* SrYZn2Ga2 in P-3m1, No. 164: MACE-MPA-0 (machine-learned potential) lowest zone-center optical phonon frequency (negative if imaginary) 73.83 cm^-1
* TiRh3In2 in P4/mmm: WC electronic density of states near the Fermi level (within about 0.4 eV) 0.573 states/eV per atom
* Ti3HfCN3 in Pm-3m, neutral N vacancy, 32-atom cell: HSE06 electronic density of states near the Fermi level (within about 0.4 eV) 0.299 states/eV per atom
* Mg4P6N12S in I-43m, No. 217, substitutional calcium on the magnesium site, 1 of 8 replaced: HSE06 calculated largest gap near EF 6.193 eV, calculated E_LUMO − E_HOMO 6.193 eV
* WGe2 (tungsten digermanide) in I4/mmm, No. 139, substitutional tantalum on the tungsten site, 1 of 9 replaced: r²SCAN electronic density of states near the Fermi level (within about 0.4 eV) 0.254 states/eV per atom
* CdIn4Sb4Se in Cm, neutral Sb vacancy (site 1 of 4), 30-atom cell, from the pure elements: BEEF-vdW (remark: doubtful: it includes the strain energy of another functional's geometry) defect formation enthalpy ΔHf 1.09 eV
* CdSnS2(11-20) slab in P6_3mc, No. 186, 4.0 Å thick film: LDA calculated lowest direct band-gap energy E_dir 1.813 eV
* RhSbSe4 in C2/m, No. 12, two-dimensional crystal, 1 monolayer: HISS+SOC calculated lowest direct band-gap energy E_dir 1.760 eV
* Sr2SbBr in I4_1/amd, No. 141: PBEsol mh* (harmonic average over directions) 0.346 m_e, isotropic shear modulus μ (Hill approximation) 17.49 GPa, Hill-averaged Young's modulus 43.31 GPa, second-order elastic constant C11 80.13 GPa, second-order elastic constant C12 10.39 GPa
* Fe5Sb4 in I4/m, No. 87, neutral antimony vacancy, 27-site supercell: r²SCAN average outward movement of the atoms coordinating the defect site 0.037 Å, maximum atomic displacement in the host lattice 0.270 Å
* CrB-type strontium monogermanide(0 0 1) slab in Cmcm, No. 63, 14.5 Å thick film: r2SCAN+SOC surface energy 0.58 J/m2
* NiSn in P6_3/mmc, No. 194: r²SCAN electronic density of states near the Fermi level (within about 0.4 eV) 0.454 states/eV per atom